In3AlS6 (space group Cm), +3.6% shear strain between [100] and [010] | HSE06+D3(BJ) (remark: doubtful: the cells may differ in a second way, such as a distortion that only some of them made, so their differences needn't come from the stated change) | calculated smallest direct gap: 1.889 eV | energy relative to the unstrained cell: 1.291 meV/atom | shear stress: 1.014 GPa
Cu2PtNi (space group Pmmm), cell parameters taken from Ru2PtNi | r2SCAN meta-GGA | density of states within about 0.2 eV of the Fermi level: 0.724 states/eV per atom | mean Fermi velocity: 3.899 10⁵ m/s | spin polarisation near the Fermi level: -46.60 % | largest spin moment on one atom: 0.832 μB
In2S2Te (space group Cc) | PET-OMat-S (machine-learned potential) | elastic Debye temperature: 143.8 K
Si2CGe (space group Fmm2), uniaxially strained by -2.4% along [001], zero transverse strain | MACE-MPA-0 (machine-learned potential) | lowest optical phonon at the zone centre (negative if imaginary): 139.7 cm⁻¹
K2MnCl4Br2 (space group I4/mmm) | DFT (PBEsol) | volume: 26.1 Å³/atom
Hf3Se4Te2 (space group C2/m), -3% isotropic strain within the (100) plane | r2SCAN+rVV10 | density of states within about 0.2 eV of the Fermi level: 0.109 states/eV per atom
Ga3AlAs3Sb (space group R3m) | DFT (PBEsol) | bulk modulus: 64 GPa
RhPtNi2Cu4 (space group Fmm2) | DFT (PBEsol) | volume: 12.0 Å³/atom